Simulation summary

| Compound | Space group | System | Method | Remark | Result |
|---|---|---|---|---|---|
| Hf3 Ti3 V2 | Immm | 4 GPa | mBEEF | - | density of states within about 0.2 eV of the Fermi level 1.742 states/eV per atom |
| Co2 Fe1 Pt2 | Imm2 | - | SCAN+rVV10 | - | density of states within about 0.2 eV of the Fermi level 0.646 states/eV per atom; spin polarisation near the Fermi level -50.58 %; largest spin moment on one atom 3.080 μB |
| Co3 Cr1 | P6₃/mmc | - | WC | - | density of states within about 0.2 eV of the Fermi level 1.166 states/eV per atom |
| Ga1 Ru2 Sc3 | P4/mmm | (001)-plane biaxial strain: -2% | DFT-LDA | - | density of states within about 0.2 eV of the Fermi level 0.489 states/eV per atom |
| C1 Sn7 | Pm | - | HSE | - | density of states within about 0.2 eV of the Fermi level 0.127 states/eV per atom |
| S1 Sc2 | P6₃mc | 1 GPa | MS0 | - | density of states within about 0.2 eV of the Fermi level 0.902 states/eV per atom |
| Cs2 I6 Na1 V1 | P3̄m1 | sheared by +4.5% between the [11̄00] and [0001] axes | DFT-LDA | doubtful: the average over energy may be far from the value at the Fermi level itself, and can even change the other way | density of states within about 0.2 eV of the Fermi level 0.734 states/eV per atom |
| Al2 Au1 Co2 Fe1 Ti2 | P4̄m2 | - | WC | not the ground state | density of states within about 0.2 eV of the Fermi level 0.570 states/eV per atom; spin polarisation near the Fermi level 14.21 %; largest spin moment on one atom 1.035 μB |
| B1 Ga2 In1 Sb4 | R3m | 4 GPa | HSE | - | density of states within about 0.2 eV of the Fermi level 0.033 states/eV per atom |
| Cr1 Ru2 | C2/m | (001)-plane biaxial strain: -2.4% | r²SCAN | - | density of states within about 0.2 eV of the Fermi level 0.972 states/eV per atom; energy relative to the unstrained cell 28.97 meV/atom; mean in-plane stress, positive in tension -15.43 GPa |
| Nb4 W1 | C2/m | - | vdW-DF3-opt2 | - | density of states within about 0.2 eV of the Fermi level 1.212 states/eV per atom |
| B4 Co1 Fe1 Ni2 | Pm | +3% strain applied along the [100] axis | GGA-PBEsol | - | density of states within about 0.2 eV of the Fermi level 0.458 states/eV per atom; energy relative to the unstrained cell 7.408 meV/atom; uniaxial stress, positive in tension 9.916 GPa |